B₄Nb₃ in Immm by PET-MAD-S 1.6 (machine-learned potential) => Voigt–Reuss–Hill shear modulus 190.0 GPa, aggregate Young's modulus Y (VRH) 445.9 GPa, Poisson's ratio (Hill) 0.173, polycrystalline longitudinal elastic wave velocity v_l 8.139 km/s, transverse wave speed c_T in a polycrystalline solid 5.116 km/s, Debye temperature Θ_D from the average sound velocity 765.3 K
Ge5Si5C2 in Cm by PET-OMat-S (machine-learned potential) => Voigt–Reuss–Hill shear modulus 53.15 GPa, aggregate Young's modulus Y (VRH) 132.8 GPa, Poisson's ratio (Hill) 0.249, Vickers hardness predicted by an empirical model 8.025 GPa, polycrystalline longitudinal elastic wave velocity v_l 6.241 km/s, transverse wave speed c_T in a polycrystalline solid 3.606 km/s
CuInTe₂ (copper indium telluride) in I-42d by PBEsol => Voigt–Reuss–Hill shear modulus 20.72 GPa, aggregate Young's modulus Y (VRH) 54.72 GPa, C11 68.25 GPa, C12 42.67 GPa, C13 41.90 GPa, C33 67.40 GPa; vs measured: Young's modulus 64 GPa (chalcopyrite, ultrasound)
At₂HLa in R3m, constrained to the LaFAt₂ lattice by vdW-DF2 => Voigt–Reuss–Hill shear modulus 8.41 GPa, aggregate Young's modulus Y (VRH) 21.35 GPa, C11 47.20 GPa, C12 13.80 GPa, C13 4.39 GPa
L12 AuCu₃ in Pm-3m by EAM (force field) => Voigt–Reuss–Hill shear modulus 24.35 GPa, aggregate Young's modulus Y (VRH) 67.80 GPa, C11 116.3 GPa, C12 98.69 GPa, C44 46.64 GPa, Poisson's ratio (Hill) 0.392; vs measured: C11 190.7 GPa (single crystal), C12 135 GPa (L1_2, single crystal, 298 K), C44 66.3 GPa (fcc, single crystal, ordered); AuCu3 (fcc, Fm-3m): Young's modulus 114.74 GPa (polycrystal)
Cs2SrTe2 in Ibam by PET-OMAD-S+D3(BJ) (machine-learned potential) => Voigt–Reuss–Hill shear modulus 3.83 GPa, aggregate Young's modulus Y (VRH) 10.53 GPa, Poisson's ratio (Hill) 0.374, polycrystalline longitudinal elastic wave velocity v_l 2.131 km/s, transverse wave speed c_T in a polycrystalline solid 0.957 km/s, Debye temperature Θ_D from the average sound velocity 88.25 K
CdO₆SeSr₂ in Fm-3m, constrained to the Ba₂CdSeO₆ lattice by r2SCAN => Voigt–Reuss–Hill shear modulus 43.01 GPa, aggregate Young's modulus Y (VRH) 112.8 GPa, C11 182.5 GPa, C12 58.61 GPa, C44 33.57 GPa
Li₄Sc₃Te₈Y in C2/m by PET-OMat-S (machine-learned potential) => Voigt–Reuss–Hill shear modulus 25.69 GPa, aggregate Young's modulus Y (VRH) 63.89 GPa, Poisson's ratio (Hill) 0.243, polycrystalline longitudinal elastic wave velocity v_l 3.906 km/s, transverse wave speed c_T in a polycrystalline solid 2.275 km/s, Debye temperature Θ_D from the average sound velocity 251.7 K